First-principles data

Q: What does hybrid DFT (HSE06) give for IrSi<sub>2</sub> (Cmce)?
A: The lowest optical phonon at the zone centre (negative if imaginary) is 105.4 cm⁻¹.

Task: estimate the N12 result for Be2Si2P3As (C2).
Answer: hole mass (harmonic mean over directions) 0.287 m_e, shear modulus (Hill average) 75.23 GPa, Young's modulus (Hill average) 182.2 GPa, Poisson's ratio (Hill average) 0.211 and longitudinal speed of sound in a polycrystal 8.211 km/s